Calculated properties

r2SCAN run on Cl diffusion along the coincidence interface of Mo(110) with Si-terminated 3C-SiC(111), coincidence-site match of 6:5 surface cells, θ = 19.5°, SiC strain 2.3%, 0.2% (remark: this method missed its lab check; an idealized interface) finished: segregation energy relative to the most stable site in bulk Mo (negative = favourable) = -2.62 eV
r2SCAN run on B diffusion along the Σ13 (431)[-111] symmetric tilt grain boundary in bcc Mo (remark: this method missed its lab check) finished: segregation energy relative to the most stable site in bulk Mo (negative = favourable) = -2.60 eV
RPBE run on O diffusion along the coincidence-site-lattice interface between Mo(110) and N-terminated WC-structured TaN(0001), coincidence-site match of 15:14 surface cells, θ = 0.4°, TaN strain 1.4%, -0.7% (remark: the same calculation in r2SCAN missed its lab check; an idealized interface; metastable, as the host can rebuild around the defect) finished: segregation energy relative to the most stable site in bulk Mo (negative = favourable) = -2.07 eV